DFT results

| Compound | System | Functional | Remark | Result |
|---|---|---|---|---|
| amorphous In-Ga-Zn oxide (In:Ga:Zn = 2:1:3) | O atom (neighbours Zn at 1.94 Å (which has 4 O), In at 2.04 Å (5 O), In at 2.05 Å (5 O); 3.08 Å from the defect) at an O vacancy (charge 0; the missing O was bonded to 2 In and 1 Zn; nearest metals Zn at 1.7 Å, In at 1.9 Å, In at 2.1 Å, In at 3.3 Å and Zn at 3.5 Å), 1 eV broadening, energy scale calibrated to ZnO's measured peak | r2SCAN with a full core hole | such values missed their lab check; a learned potential made the glass; it may ionize in a larger cell | onset energy of the oxygen K-edge NEXAFS spectrum at the 0.25 Mb level 531.13 eV; spectral centroid E$_{c}$ of the oxygen K-edge absorption in the range 528 to 548 eV 538.55 eV; photon energy of the 1st of 2 absorption maxima at the oxygen K edge 533.0 eV; O K-edge absorption peak energy (2nd of 2 peaks) 538.9 eV |
| amorphous indium-zinc oxide (5:1 In:Zn) | random O atom, pristine | r2SCAN with half a core hole | such values missed their lab check; a learned potential made the glass | O K-edge onset (σ = 0.25 Mb, 1 eV broadening, calibrated to expt. ZnO peak, avg. of 56 sites) 531.32 eV; lowest site-resolved O K-edge NEXAFS onset (56 sites, threshold of 0.25 Mb, spectra broadened by 1 eV and calibrated to the experimental peak of ZnO) 530.52 eV; highest site-resolved O K-edge NEXAFS onset (56 sites, threshold of 0.25 Mb, spectra broadened by 1 eV and calibrated to the experimental peak of ZnO) 532.00 eV; standard deviation (1σ) of the O K-edge absorption onset over 56 sites 0.31 eV; O K-edge XANES onset at 0.25 Mb (mean of the 3 sites with 2 In and 2 Zn nearest neighbours, broadened by 1 eV, energy scale aligned to the measured ZnO peak) 531.50 eV; mean O K-edge absorption onset over the 17 sites bonded to 3 In (cross-section threshold 0.25 Mb, 1 eV broadening, calibrated to the measured ZnO peak) 531.08 eV |
| amorphous gallium-zinc oxide (2:1 Ga:Zn) | O atom (neighbours Ga at 1.84 Å (which has 4 O), Ga at 1.87 Å (4 O), Ga at 1.95 Å (5 O)), pristine structure from quench run 4, 1 eV line broadening, absolute energy scale set by the measured peak of ZnO | r2SCAN with a full core hole | such values missed their lab check; a learned potential made the glass | onset energy of the oxygen K-edge NEXAFS spectrum at the 0.25 Mb level 532.88 eV; spectral centroid E$_{c}$ of the oxygen K-edge absorption in the range 528 to 548 eV 538.97 eV; photon energy of the 1st of 2 absorption maxima at the oxygen K edge 534.5 eV; O K-edge absorption peak energy (2nd of 2 peaks) 539.6 eV |
| amorphous 2:3:1 indium-gallium-zinc oxide | O atom (neighbours Ga at 1.96 Å (which has 5 O), In at 2.10 Å (6 O), In at 2.28 Å (6 O), In at 2.37 Å (6 O)), pristine structure from quench run 3, 1 eV line broadening, absolute energy scale set by the measured peak of ZnO | LAK with a full core hole on r2SCAN geometries | such values missed their lab check; a learned potential made the glass | onset energy of the oxygen K-edge NEXAFS spectrum at the 0.25 Mb level 531.81 eV; spectral centroid E$_{c}$ of the oxygen K-edge absorption in the range 528 to 548 eV 538.39 eV; photon energy of the 1st of 3 absorption maxima at the oxygen K edge 533.4 eV; O K-edge absorption peak energy (2nd of 3 peaks) 536.2 eV; oxygen K-edge NEXAFS peak position (3rd peak out of 3) 538.5 eV |
| amorphous indium-zinc oxide (1:5 In:Zn) | O atom (neighbours Zn at 1.95 Å (which has 4 O), Zn at 2.03 Å (4 O), Zn at 2.16 Å (4 O), In at 2.25 Å (6 O)), pristine structure from quench run 3, 1 eV line broadening, absolute energy scale set by the measured peak of ZnO | LAK with a full core hole on r2SCAN geometries | such values missed their lab check; a learned potential made the glass | onset energy of the oxygen K-edge NEXAFS spectrum at the 0.25 Mb level 531.61 eV; spectral centroid E$_{c}$ of the oxygen K-edge absorption in the range 528 to 548 eV 537.90 eV; photon energy of the 1st of 3 absorption maxima at the oxygen K edge 533.5 eV; O K-edge absorption peak energy (2nd of 3 peaks) 536.6 eV; oxygen K-edge NEXAFS peak position (3rd peak out of 3) 543.0 eV |
| amorphous InGaZnO4 of low density (4.75 g/cm³) | O atom (neighbours Ga at 1.87 Å (which has 4 O), In at 2.11 Å (4 O), In at 2.12 Å (5 O); 3.29 Å from the defect) at an O vacancy (charge 0; the missing O was bonded to 3 In and 1 Ga; nearest metals In at 1.6 Å, In at 2.2 Å, In at 2.5 Å, Ga at 2.6 Å and Zn at 3.4 Å), 1 eV broadening, energy scale calibrated to ZnO's measured peak | LAK with a full core hole on r2SCAN geometries | such values missed their lab check; a learned potential made the glass | onset energy of the oxygen K-edge NEXAFS spectrum at the 0.25 Mb level 531.38 eV; spectral centroid E$_{c}$ of the oxygen K-edge absorption in the range 528 to 548 eV 538.71 eV; photon energy of the 1st of 3 absorption maxima at the oxygen K edge 534.0 eV; O K-edge absorption peak energy (2nd of 3 peaks) 538.5 eV; oxygen K-edge NEXAFS peak position (3rd peak out of 3) 540.5 eV |
| amorphous gallium-zinc oxide (5:1 Ga:Zn) | O atom (neighbours Ga at 1.87 Å (which has 4 O), Ga at 1.87 Å (4 O), Ga at 1.92 Å (4 O)), pristine structure from quench run 8, 1 eV line broadening, absolute energy scale set by the measured peak of ZnO | LAK with a full core hole on r2SCAN geometries | such values missed their lab check; a learned potential made the glass | onset energy of the oxygen K-edge NEXAFS spectrum at the 0.25 Mb level 533.52 eV; spectral centroid E$_{c}$ of the oxygen K-edge absorption in the range 528 to 548 eV 538.49 eV; O K-edge absorption peak energy (single peak) 535.4 eV |
| amorphous In-Ga-Zn oxide (In:Ga:Zn = 1:1:2) | O atom (neighbours Ga at 1.86 Å (which has 4 O), In at 2.07 Å (6 O), In at 2.09 Å (5 O)), defect-free, quenched sample 8, 1 eV broadening, energy scale calibrated to ZnO's measured peak | r2SCAN with half a core hole | such values missed their lab check; a learned potential made the glass | onset energy of the oxygen K-edge NEXAFS spectrum at the 0.25 Mb level 531.78 eV; spectral centroid E$_{c}$ of the oxygen K-edge absorption in the range 528 to 548 eV 538.83 eV; photon energy of the 1st of 3 absorption maxima at the oxygen K edge 534.2 eV; O K-edge absorption peak energy (2nd of 3 peaks) 538.7 eV; oxygen K-edge NEXAFS peak position (3rd peak out of 3) 541.5 eV |